Simulation summary

## zinc-blende indium phosphide (space group F-43m), defect pair of beryllium on the indium site and a vacancy on the phosphorus sublattice, charge 0, Cs symmetry, local vibrational mode: the 4th highest of 9
r²SCAN results
remark: may lie within the host's longitudinal optical band
fractional contribution of the defect's beryllium atom to the kinetic energy of the mode: 0.45
fraction of the mode's kinetic energy on a nearby P atom (larger contribution of 2 such atoms): 0.09
maximum kinetic energy distribution (KED) fraction among the 3 phosphorus atoms 2.17 Å from the defect's beryllium: 0.09
fraction of the mode's kinetic energy on a P atom 2.17 Å from the defect's Be atom (2nd largest fraction among 3 such atoms): 0.08
3rd largest fractional contribution to the mode kinetic energy among the 3 P neighbors 2.17 Å away from the Be of the defect: 0.08
fraction of the mode's kinetic energy on a nearby P atom (smaller contribution of 2 such atoms): 0.02

## cubic yttrium oxide, defect pair of zirconium on the yttrium site and the oxygen self-interstitial, charge -1, C1 symmetry, local vibrational mode: the 2nd highest of 3
r²SCAN results
remark: may lie within the host's longitudinal optical band
fraction of the mode's kinetic energy on one O atom 2.50 Å from the defect O atom: 0.28
fractional contribution of the defect's oxygen atom to the kinetic energy of the mode: 0.16
fraction of the mode's kinetic energy on one O atom 2.64 Å from the defect O atom: 0.11
fraction of the mode's kinetic energy on one O atom 2.53 Å from the defect O atom: 0.04
fraction of the mode's kinetic energy on one O atom 2.70 Å from the defect O atom: 0.04
fraction of the mode's kinetic energy on one O atom 2.71 Å from the defect O atom: 0.04